Calculated properties

reaction Al(Me-amd)* → Al* + Me-amd* on Al-terminated Ni2Al3(10-11), Me-amd: N,N'-dimethylacetamidinate / optB88-vdW//rev-vdW-DF2 (remark: the same calculation in rev-vdW-DF2 missed its lab check) / Ea from the adsorbed reactant 0.63 eV
RuAl (space group Pm-3m), Cu-Cu pair (Cu on Ru's site), CsCl type structure, 108-site supercell, 4.21 Å apart, on lattice sites 4.22 Å apart, sharing 4 host neighbours / PBEsol on rescaled r2SCAN geometries (remark: not checked against measurements) / binding energy of the complex (positive if association is favoured) -0.004 eV
amorphous In-Ga mixed oxide with a molar In-to-Ga ratio of 1:1, O atom (of a hydroxyl; neighbours Ga at 1.87 Å (which has 4 O), In at 2.16 Å (5 O); H at 0.996 Å; 1.0 Å from the defect) at interstitial H (charge +1; as a hydroxyl; nearest metals Ga at 2.3 Å, Ga at 2.5 Å, In at 2.7 Å, In at 2.8 Å and Ga at 3.3 Å) / DFT (r2SCAN) (remark: not checked against measurements; a learned potential made the glass; includes a lasting rearrangement of the glass; without the cell's charged background, about 0.2 eV higher per unit of positive charge; with the core hole its sign may differ) / O 1s BE shift (initial state only) vs. mean O BE of the defect-free film 0.78 eV / O 1s binding energy shift without final-state effects, relative to the same atom in the absence of the defect 0.63 eV
a-In–Ga–Zn–O with cation ratio In:Ga:Zn = 10:1:1, In atom (with a share of the trapped electrons; neighbours O at 2.16, 2.19, 2.27 and 2.32 Å; nearest metal In at 2.99 Å; 2.04 Å from the defect) at an O vacancy holding one H (charge -1; as H on metal; the missing O was bonded to 4 In; nearest metals In at 2.0 Å, In at 2.0 Å, In at 2.5 Å, In at 2.5 Å and Zn at 3.4 Å) / r2SCAN ΔSCF (remark: not checked against measurements; a learned potential made the glass; it may ionize in a larger cell; metals trap two of the electrons, and in HSE06 such forms are almost never as stable as charge +1; without the cell's charged background, about 0.2 eV higher per unit of positive charge) / In 3d BE shift vs. mean In BE of the defect-free film -0.56 eV
hydroxylated wurtzite ZnO(0001) surface with 5.6 OH per nm² in bridge sites, surface O atom (bonded to H and Zn, and to Si of the adsorbate; donating an H bond to O; 0.5 Å above the adsorbate-free surface's top heavy atom) beside reacted SiH2I2 (split into SiH2 (on O) and 2 × I (on Zn)), coverage 0.92 per nm² / HSE06 ΔSCF on r2SCAN+rVV10 geometries (remark: its lab check passed, but had no case like this; the slab has an unscreened polarization field; the slab's own field lowers the top's lines by roughly 0.2 eV against the substrate's; other products may be lower) / O 1s core ionization energy (relative to the vacuum level of the surface with no adsorbate, calibrated using one experimental peak) 535.47 eV / O 1s binding energy shift relative to the substrate peak 2.36 eV
amorphous In-Ga-Zn oxide (In:Ga:Zn = 1:3:2), Zn atom (bonded to 4 O; 2.63 Å from the defect) at an O vacancy holding two H (charge 0; as two H on metals; the missing O was bonded to 1 Ga and 3 Zn; nearest metals Zn at 1.7 Å, Zn at 2.0 Å, Ga at 2.3 Å, Zn at 2.9 Å and Ga at 3.2 Å) / DFT (r2SCAN) (remark: such values missed their lab check; a learned potential made the glass) / zinc-67 quadrupolar coupling C_Q 23.5 MHz / η (EFG) 0.54
hydroxylated (-111) surface of monoclinic HfO2, with 2.3 terminal and 2.3 bridging OH per nm², after 4.6 OH per nm² have been exchanged for Cl, one impact of a neutral 25 eV Ar atom, incident along the normal, aimed at a point 0.1 Å from the highest Hf atom, on a line that passes 1.97 Å from Cl 1.2 Å above the top and 0.10 Å from Hf 0.3 Å below the top, slab at 0 K, depths below the host's highest atom, negative above it / r2SCAN molecular dynamics (remark: one trajectory, not a mean) / projectile depth at 36.3 fs -1.24 angstrom / projectile depth at 47.8 fs -1.82 angstrom / projectile depth at 57 fs -2.39 angstrom / projectile depth at 66 fs -2.97 angstrom / projectile depth at 75.1 fs -3.54 angstrom
amorphous In-Zn mixed oxide with a molar In-to-Zn ratio of 5:1, O atom (of a hydroxyl; neighbours Zn at 2.04 Å (which has 4 O), In at 2.20 Å (6 O), Zn at 2.25 Å (4 O); H at 0.965 Å; 0.97 Å from the defect) at interstitial H (charge +1; as a hydroxyl; nearest metals Zn at 2.6 Å, In at 2.7 Å, Zn at 2.8 Å, In at 2.9 Å and In at 3.2 Å), 1 eV broadening, energy scale calibrated to ZnO's measured peak / r2SCAN with half a core hole (remark: such values missed their lab check; a learned potential made the glass) / oxygen K-edge photoabsorption onset (defined by σ reaching 0.25 Mb) 533.78 eV / absorption-weighted mean photon energy ⟨E⟩ at the O K edge from 528 to 548 eV 539.71 eV / E_peak (O K-edge XAS, peak 1 of 3) 536.1 eV / position of the 2nd of 3 oxygen K-edge absorption peaks 538.2 eV / oxygen K-edge NEXAFS peak position (3rd peak out of 3) 545.1 eV
amorphous In2O3 (a-In2O3), O atom (bonded to 4 In; to 3 In without the defect; 3.40 Å from the defect) at an O vacancy with one H 3.8 Å away (charge -1; as H on metal; the missing O was bonded to 3 In; the metals nearest to the vacant site are In at 1.8 Å, In at 1.9 Å, In at 2.2 Å, In at 3.5 Å and In at 3.5 Å) / HSE06 on r2SCAN geometries (remark: such values missed their lab check; a learned potential made the glass; it may ionize in a larger cell; metals trap two of the electrons, and in HSE06 such forms are almost never as stable as charge +1) / NQCC C_Q for ¹⁷O -2.96 MHz
the reaction Ni(CH2CHCH2)(Cp)* → Ni(CH2CHCH)(Cp)* + H* on Ni/Si-terminated NiSi(111) precovered with 2.6 N(CH3)2 per nm², 1.16 nm² cell / harmonic transition-state theory on optB88-vdW//rev-vdW-DF2 (remark: the same calculation in rev-vdW-DF2 missed its lab check on clean surfaces' barriers; the layer rearranges into a higher form than its reference, and a lower one may exist; the barrier may be too low, as DFT didn't follow the whole path; any barrier to entering the layer is left out; may be too fast, as any rise to the separated fragments isn't counted) / log₁₀ of the reaction probability per gas-surface collision at 300 °C, without blocking by the layer -2.6
interstitial O in amorphous In-Ga-Zn oxide (In:Ga:Zn = 1:3:6), at a site where it rests at charge 0 as a peroxide ion, with O bonded to Zn at 1.96 Å, Zn at 1.98 Å, and O bonded to Zn at 2.01 Å, Zn at 2.07 Å / DD-PBE0 (remark: a learned potential made the glass; not checked against measurements, and a related check on crystals missed; a single hole may be bound too weakly; one site in one model; includes a lasting rearrangement of the glass) / effective correlation energy U_eff -0.85 eV
zinc-blende GaAs (space group No. 216), Fe at an interstitial site (Fe_i), charge +1, spin 3/2, about C3v symmetry, nucleus: As with 4 Ga at 2.39 to 2.46 Å, 5.01 Å from the atom with the most spin / r2SCAN on HSE06 geometries (remark: the isotropic part lacks core polarization; in a test radical the isotropic part was over 25% off the all-electron value) / A_iso(⁷⁵As) 5.96 MHz / ⁷⁵As anisotropic HFCC (A∥ − A_iso)/2 1.22 MHz
Zn4SeS3 (space group P-43m), Mn on Zn's site, an ordered alloy / hybrid DFT (HSE06) (remark: this method missed its lab check) / only thermodynamically stable charge state 0.00 e
clean m-ZrO2(-111), N atom (bonded to 3 H, and to Zr of the surface; donating an H bond to O) of intact adsorbed NH3, coverage 0.75 per nm² / HSE06 ΔSCF on r2SCAN+rVV10 geometries (remark: not checked against measurements) / N 1s XPS peak shift in binding energy, referenced to N with 3 bonded H neighbours in NH3 vapour 0.02 eV
(0001) face of beta-Si3N4 carrying 6.0 NH2 sites and 6.0 NH sites per nm², band of the C-C stretch of CH3 bonded to C (mixed with the N-C stretch of CH3 bonded to N; one mode per cell) at the reacting site after the step N-Hf(NH2)(NEtMe)2* + NH3 → N-Hf(NH2)2(NEtMe)* + HNEtMe (earlier: Hf(NEtMe)4 binds at N-H and loses NEtMe as HNEtMe, then NH3 replaces the grafted group's NEtMe with NH2, releasing HNEtMe), 1.5 nm² cell / r2SCAN+rVV10 (remark: such values missed their lab check in r2SCAN+rVV10; the product may have lower forms) / harmonic vibrational wavenumber ν̃ 1046 cm^-1
4H-SiC, O–H defect pair (O_C–H_i), on the hexagonal site of C, net spin 0 μB at charge +3 and 1 μB at charge +2 / DD-r2SCAN (remark: one charge is never the lowest (negative U); the pair isn't bound at some charges; other motions may carry the capture; the carrier moves to other atoms on the way, and a lower barrier may exist; one vibration describes it poorly; such barriers missed their lab check, and real ones can be far lower) / Marcus barrier for electron capture in charge state +3 0.34 eV